Within DFT (r2SCAN), the (10-10) face of Cs2MgCdBr6 [P-3m1, No. 164] (thickness t = 19.7 Å) is found to have an EA of 2.11 eV.
Within PBEsol0, the (11-20) surface of GaAl4PAs4 [R3m] (8.0 Å film) is found to have an EA of 3.75 eV.
The (11-20) face of MgCdS2 [R3m, No. 160] (thickness t = 6.1 Å) was studied in DFT (r2SCAN), where its EA equals 3.43 eV.
When BN (cubic, F-43m) is measured, the electron affinity is -0.3 eV. Within DFT-PBE, the (11-20) face of wurtzite BN (thickness t = 6.4 Å) is found to have an EA of 2.86 eV.
Within hybrid DFT (HSE06), a 2D form of ScBiSb2Te6 [Cm, No. 8] (3-layer) (remark: doubtful) is found to have an EA of 5.54 eV.
The (11-20) surface of NaAlSSe [R3m] (12.6 Å film) was studied in PBE0@PBE, where its EA equals 2.20 eV.
A sheet of WSSe [P-3m1] (3 layers) was studied in DFT (LDA) (remark: doubtful), where its EA equals 4.60 eV.
Within PW91, the (110) surface of zinc-blende AlP [F-43m] (17.4 Å film) is found to have an EA of 4.61 eV.